At the r²SCAN level, a hexagonal Zr$_{2}$Fe$_{3}$Si(10$\bar{1}$0) slab (P6$_{3}$/mmc) (8.5 Å thin film) shows a mean distance to the nearest neighbour of 2.586 Å, a distance between the film's outermost nuclei of 7.248 Å and a shortest distance between two atoms of 2.352 Å.
At the HSE12s level, a monoclinic Ti$_{5}$FeN$_{6}$(010) slab (C2/m) (8.9 Å thin film) (remark: not the ground state) shows a net moment of 0.27 μB/atom.
According to r²SCAN, In3Au2Sb2P3 (Cm) has a density of states within about 0.4 eV of the Fermi level of 0.451 states/eV per atom.
At the HSE level, monoclinic Sr$_{5}$CaSeTe$_{5}$ (Cm) shows a calculated band gap of 2.50 eV.
At the HSE level, platinum incorporated on the zinc sublattice in zinc telluride (1/16 substitution) shows a calculated widest gap near the Fermi level of 1.434 eV and a calculated gap between filled and empty levels of 0.000 eV. Measurements on undoped ZnTe (cubic, F-43m) find a band gap of 2.26 eV (300 K).
According to rVV10, antimony incorporated on the tellurium sublattice (site 3 of 8) in trigonal HfZr$_{2}$PtTe$_{8}$ (P3m1) (1/32 substitution) has a density of states within about 0.4 eV of the Fermi level of 0.311 states/eV per atom.
At the r2SCAN+D3(BJ) level, triclinic NaLi$_{3}$H$_{12}$Si$_{8}$O$_{24}$ (P1) (remark: doubtful: it includes the strain energy of another functional's geometry) shows an energy of formation of -2.21 eV/atom.
According to PBEsol+D3(BJ), a tetragonal B$_{3}$N$_{2}$As(100) slab (I$\bar{4}$m2) (5.7 Å thin film) (remark: doubtful: it includes the strain energy of another functional's geometry) has a surface energy of 1.21 J/m2.
According to r²SCAN, the (110) surface of VPt (P4/mmm) (17.0 Å film) has a surface energy of 2.84 J/m2.
According to rMS-RPBEl, a rhombohedral BaSrCl$_{4}$(11$\bar{2}$0) slab (R$\bar{3}$m) (5.0 Å thin film) (remark: doubtful: it includes the strain energy of another functional's geometry) has a surface energy of 0.12 J/m2.
At the r²SCAN level, TaGeSb (P4/nmm) shows a density of states within about 0.2 eV of the Fermi level of 0.283 states/eV per atom.
At the HISS level, orthorhombic Ga$_{5}$P$_{3}$As$_{2}$ (Imm2) shows a calculated smallest direct gap of 2.389 eV. Experimentally, GaP0.6As0.4 (alloy, F-43m) has a smallest direct gap of 2.16 eV (polycrystal, 1e+17 carriers per cm³, 300 K, electroreflectance).
According to HISS, a tetragonal W$_{5}$As$_{4}$(110) slab (I4/m) (6.8 Å thin film) has a calculated band gap of 0.00 eV.
According to GW (G0W0 from r2SCAN), a neutral oxygen-site vacancy (next to 4 Ca and 2 Sr) in tetragonal SrCaO$_{2}$ (P4/mmm) (32 atoms/cell) has a calculated gap between filled and empty levels of 2.461 eV.
At the r²SCAN level, a neutral barium-site vacancy in tetragonal BaCe$_{2}$ZnS$_{5}$ (I4/mcm) (36 atoms/cell) shows a calculated widest gap near the Fermi level of 0.395 eV and a calculated gap between filled and empty levels of 0.000 eV.
According to r²SCAN, orthorhombic lithium metagermanate (Imm2) has a hole mass (harmonic mean over directions) of 2.193 m_e.
At the PET-OMAD-S (machine-learned potential) level, tetragonal Pd$_{2}$Ag$_{2}$Zn (I4/mmm) shows a volume of 15.0 Å³/atom.
At the r²SCAN level, tetragonal NiRhAgCu$_{3}$ (I4/mmm) shows a density of 9.976 g/cm³, a mean distance to the nearest neighbour of 2.562 Å, a lattice constant a of 3.768 Å, a lattice constant c of 21.57 Å, a mean distance from Rh to its 12 nearest neighbours of 2.583 Å and a mean distance from Ni to its 12 nearest neighbours of 2.583 Å.
According to DFT-LDA, nickel incorporated on the cobalt sublattice (6-fold site) in hexagonal Co$_{2}$Al$_{5}$ (P6$_{3}$/mmc) (1/8 substitution) has a density of states within about 0.4 eV of the Fermi level of 0.279 states/eV per atom.
According to PBEsol+DMFT, nickel incorporated on the tantalum sublattice (site 1 of 2) in 4Hb-tantalum disulphide (with 25% nickel) has a largest lasting moment of a d shell in the paramagnet of 0.000 μB and a largest instantaneous moment of a d shell of 1.101 μB.
At the r²SCAN level, tetragonal Pd$_{6}$NiAg (P4/mmm) shows a density of states within about 0.4 eV of the Fermi level of 1.038 states/eV per atom, a spin polarisation near the Fermi level of -42.12 % and a largest spin moment on one atom of 1.106 μB.
At the LAK level, a trigonal SrAg$_{2}$S$_{2}$(0001) slab (P$\bar{3}$m1) (20.7 Å thin film) (remark: doubtful: it includes the strain energy of another functional's geometry) shows a surface energy of 0.39 J/m2.
At the HSE level, monoclinic CsKLi$_{2}$Cd$_{2}$O$_{4}$ (Cm) shows a bulk modulus of 49 GPa.
At the vdW-DF-cx level, a tetragonal Ca$_{3}$Mg$_{4}$(101) slab (I4/mmm) (11.1 Å thin film) shows a work function of 2.40 eV.
At the r²SCAN level, the (010) surface of HgGa2Se2 (C2/m) (3.7 Å film) (remark: doubtful: it includes the strain energy of another functional's geometry) shows a surface energy of 0.41 J/m2.
At the MACE-MPA-0 (machine-learned potential) level, gallium incorporated on the zinc sublattice (site 1 of 2) in monoclinic MgZn$_{4}$ (C2/m) (1/24 substitution) shows a substitution energy of -0.02 eV.
According to r²SCAN, nitrogen incorporated on the oxygen sublattice (next to 1 Nb and 2 V) in tetragonal VNbO$_{4}$ (I$\bar{4}$m2) (1/20 substitution) has a lattice constant c of 9.423 Å, a mean distance from the doped site to its 3 nearest neighbours of 1.883 Å and a change in volume per atom of -1.666 %.
According to r²SCAN, a neutral magnesium-site vacancy in tetragonal MgPd$_{5}$Te (P4/mmm) (relative to the pure elements, supercell of 28 atoms) has a defect formation energy of 3.38 eV.
At the N12 level, S substituting for Cl in CsMgTlCl6 (P312) (1 in 18) (remark: doubtful: it includes the strain energy of another functional's geometry) shows a substitution energy of 2.69 eV.
At the r²SCAN level, Pb3SSeTe (Imm2) shows a calculated widest gap near the Fermi level of 0.620 eV and a calculated gap between filled and empty levels of 0.620 eV.
At the GGA-PBEsol level, a neutral As-on-Mg antisite in Mg2Ir5B2As (P4/mbm) (40-atom cell, from the pure elements) shows a defect formation energy of 2.57 eV.
At the GGA-PBEsol level, neutral tantalum on the niobium site in orthorhombic Ta$_{3}$Nb$_{2}$Fe (Cmmm) (24 atoms/cell) shows a density of states within about 0.4 eV of the Fermi level of 0.935 states/eV per atom, a spin polarisation near the Fermi level of 3.13 % and a largest spin moment on one atom of 0.393 μB.